Computed values

- monoclinic hafnium oxide, Lu at the Hf position next to Nb at the Hf position, charge +1, spin 1/2, about C1 symmetry, nucleus: Lu with 7 O at 2.15 to 2.33 Å, part of the defect, 2.33 Å from the atom with the most spin: DFT-HSE06 (remark: the isotropic part lacks core polarization) smallest-magnitude principal ¹⁷⁵Lu hyperfine value -21.3 MHz, principal ¹⁷⁵Lu hyperfine value (middle in size) -22.4 MHz, principal ¹⁷⁵Lu hyperfine value (largest in size) -24.4 MHz
- amorphous 1:1:4 indium-gallium-zinc oxide, O atom (neighbours Zn at 1.93 Å (which has 4 O), Zn at 1.98 Å (5 O), Zn at 1.99 Å (4 O), Zn at 2.10 Å (5 O)), no defects, quench #5, broadening = 1 eV, energy calibrated to expt. ZnO peak: LAK with a full core hole on r2SCAN geometries (remark: such values missed their lab check; a learned potential made the glass) O K-edge absorption threshold (taken at a cross-section of 0.25 Mb) 531.87 eV, O K-edge XAS intensity-weighted average energy (IWAE, 528–548 eV) 538.32 eV, O K-edge XAS peak position (1st of 2 peaks) 534.6 eV, O K-edge absorption peak energy (2nd of 2 peaks) 537.9 eV
- gaseous PFCl, name: chlorofluorophosphorus: binary-encounter-Bethe (BEB) theory on G0W0 levels//ωB97X-D3(BJ) (remark: not checked against measurements) electron impact energy at maximum σ_ion 76 eV
- InGaZnO₄ (R3m) containing 3.1×10²¹ cm⁻³ of Br_O defects (6.25% of O sites), Ga and Zn on distinct layers, neutral supercell dopants, site coordinated by 1 Ga + 3 Zn, host r2SCAN lattice constants, 3m site symmetry, SOC neglected: HSE06 on r2SCAN geometries (remark: this method missed its lab check; the structure may be peculiar to so small a cell; the Fermi level is uncertain) height of the Fermi level above the valence band top 4.739 eV, blue shift of the absorption edge 1.750 eV